PBEsol on r2SCAN+rVV10 geometries predicts that perovskite SrTiO3:Bi,Na (1 Bi_Sr + 1 Na_Sr per 8 f.u.) (lowest arrangement found, stress-free, space group P1, pseudocubic axes a ≤ b ≤ c) (remark: not checked against measurements; functionals give different space groups) has a mean Born dynamical charge of bismuth in the a direction of 4.96 e, a mean bismuth dynamical effective charge along the b axis of 4.61 e, an average c-axis Born charge of bismuth of 4.22 e, a mean Born dynamical charge of titanium in the a direction of 7.00 e, a mean titanium dynamical effective charge along the b axis of 6.86 e and an average c-axis Born charge of titanium of 6.25 e.